Simulation summary

r²SCAN+rVV10 predicts that one He atom in amorphous SiO2 of ordinary density, built by bond switching (at one cell's lowest site, centred 3.05 Å from the nearest atom of the undisturbed glass, closest contact He to O 3.06 Å, at rest) (remark: the glass is a bond-switching model) has a maximum guest harmonic frequency in the frozen-host approximation of 90 1/cm and a 2nd highest harmonic eigenfrequency of the guest with the glass immobilised of 60 1/cm.